First-principles data

At the DFT-r2SCAN level, monoclinic AlGaN₄Sc₂ [Pm, No. 6] ((1+1) SL) shows an energy at which optical absorption first reaches 10 per micrometre of 4.160 eV, a reflectance at 589 nm of 18.39 %, a n at 589 nm of 2.502, a k at 589 nm of 0.000, a n at 193 nm of 2.394 and a k at 193 nm of 1.860.